Computed values

Within GGA-PBEsol, the neutral Cd vacancy (VCd) in ordered Cd$_{0.5}$Hg$_{0.25}$Zn$_{0.25}$S [Pmm2] (32-atom supercell, elemental reference states) is found to have a defect formation enthalpy ΔH$_{f}$ of 3.7 eV.

The neutral Mg vacancy (VMg) (next to 8 Mg, 2 Sr and 2 Zn) in SrMg$_{4}$Zn [Pmma] (24-atom supercell, elemental reference states) was studied in r2SCAN meta-GGA, where its defect formation enthalpy ΔH$_{f}$ equals 0.9 eV.

Within r2SCAN+rVV10, a neutral O interstitial in RaMn2O3 [C2/m] (36-atom cell, from the pure elements) (remark: doubtful: it includes the strain energy of another functional's geometry) is found to have a defect formation enthalpy ΔH$_{f}$ of -1.9 eV.

Within GGA-PBEsol, a neutral Ge-on-Si antisite defect (GeSi) (site 3 of 5) in ordered SnSi$_{2.5}$Ge$_{0.5}$C$_{3}$ [P1] (28-atom supercell, elemental reference states) is found to have a defect formation enthalpy ΔH$_{f}$ of 0.8 eV.

A neutral Cu interstitial in Ga4Al2PAs5 [Pm] (24-atom cell, from the pure elements) was studied in GGA-PBEsol, where its defect formation enthalpy ΔH$_{f}$ equals 1.8 eV.

The neutral Ba vacancy (VBa) (site 1 of 2) in Ba$_{2}$AgCu [R3m] (28-atom supercell, elemental reference states) was studied in DFT-LDA (remark: doubtful: it includes the strain energy of another functional's geometry), where its defect formation enthalpy ΔH$_{f}$ equals 2.6 eV.

Within r2SCAN meta-GGA, the neutral S vacancy (VS) (site 7 of 7) in Mg$_{3}$Zn$_{4}$S$_{7}$ [Cm] (42-atom supercell, elemental reference states) is found to have a defect formation enthalpy ΔH$_{f}$ of 4.3 eV.

Within OFR2, neutral interstitial N (N$_\text{i}$) in TaVN [P3m1] (27-atom supercell, elemental reference states) (remark: doubtful: it includes the strain energy of another functional's geometry) is found to have a defect formation enthalpy ΔH$_{f}$ of -1.2 eV.

The neutral Ru vacancy (VRu) in CaRuFeSi$_{2}$ [I$\bar{4}$m2] (25-atom supercell, elemental reference states) was studied in GGA-PBEsol, where its defect formation enthalpy ΔH$_{f}$ equals 1.9 eV.

Within DFT-LDA, the neutral Ta vacancy (VTa) (site 1 of 2) in CrTiTaC$_{3}$ [Cm] (24-atom supercell, elemental reference states) (remark: doubtful: it includes the strain energy of another functional's geometry) is found to have a defect formation enthalpy ΔH$_{f}$ of 6.0 eV.

A neutral Se interstitial in InGa5Se5S [Cm] (36-atom cell, from the pure elements) was studied in HSE06+D3(BJ) (remark: doubtful: it includes the strain energy of another functional's geometry), where its defect formation enthalpy ΔH$_{f}$ equals 2.0 eV.

Within DFT-LDA, a neutral Ni vacancy (12-fold site) in Sc3Ni7B2 [C2/m] (36-atom cell, from the pure elements) (remark: doubtful: it includes the strain energy of another functional's geometry) is found to have a defect formation enthalpy ΔH$_{f}$ of 2.8 eV.

Within HSE06 hybrid DFT, a neutral Si-on-Ti antisite defect (SiTi) in ZrTiSi [P31m] (27-atom supercell, elemental reference states) (remark: doubtful: it includes the strain energy of another functional's geometry) is found to have a defect formation enthalpy ΔH$_{f}$ of 1.0 eV.

The neutral P vacancy (VP) (next to 3 Fe and 6 Mn) in Fe2P-type MnFeP (27-atom supercell, elemental reference states) was studied in rMS-RPBEl (remark: doubtful: it includes the strain energy of another functional's geometry), where its defect formation enthalpy ΔH$_{f}$ equals 2.7 eV.

Within PET-OMAD-S (machine-learned potential), a neutral Ca vacancy in Ca2Rh3Zn [R-3m] (24-atom cell, from the pure elements) is found to have a defect formation enthalpy ΔH$_{f}$ of 2.8 eV.

Within r2SCAN meta-GGA, a neutral Mo-on-W antisite (site 1 of 2) in NbW4MoC6 [P-6m2] (48-atom cell, from the pure elements) is found to have a defect formation enthalpy ΔH$_{f}$ of 0.0 eV.

Within GGA-PBEsol, a neutral Sc-on-Cu antisite defect (ScCu) in ScHfCuGa [F$\bar{4}$3m] (32-atom supercell, elemental reference states) is found to have a defect formation enthalpy ΔH$_{f}$ of 0.9 eV.

Within GGA-PBEsol, a neutral Sc vacancy (12-fold site) in Sc5Pd2Au [I4/mcm] (32-atom cell, from the pure elements) is found to have a defect formation enthalpy ΔH$_{f}$ of 2.1 eV.

Within r2SCAN meta-GGA, a neutral V-on-Ni antisite in Na2NiVF7 [Imma] (44-atom cell, from the pure elements) (remark: not the ground state; doubtful: two programs disagree under PBEsol) is found to have a defect formation enthalpy ΔH$_{f}$ of -2.7 eV.

A neutral Rh vacancy (site 1 of 2) in Sc4FeRh3 [I4/mmm] (32-atom cell, from the pure elements) was studied in GGA-PBEsol, where its defect formation enthalpy ΔH$_{f}$ equals 2.8 eV.

Within GGA-PBEsol, the neutral Ce vacancy (VCe) in NaCeSe$_{2}$ [R$\bar{3}$m] (28-atom supercell, elemental reference states) is found to have a defect formation enthalpy ΔH$_{f}$ of 3.6 eV.

A neutral B interstitial in Sc3InHf2N6 [Pm] (24-atom cell, from the pure elements) was studied in r2SCAN meta-GGA, where its defect formation enthalpy ΔH$_{f}$ equals 4.7 eV.

The neutral Ge vacancy (VGe) (4-fold site) in Ca$_{2}$CuZn$_{4}$Ge$_{3}$ [P$\bar{4}$m2] (30-atom supercell, elemental reference states) was studied in DFT-LDA (remark: doubtful: it includes the strain energy of another functional's geometry), where its defect formation enthalpy ΔH$_{f}$ equals 1.5 eV.

Within SevenNet-l3i5 (machine-learned potential), a neutral Ti-on-Al antisite (site 3 of 3) in TiCo3Al2 [Cmmm] (36-atom cell, from the pure elements) is found to have a defect formation enthalpy ΔH$_{f}$ of 0.4 eV.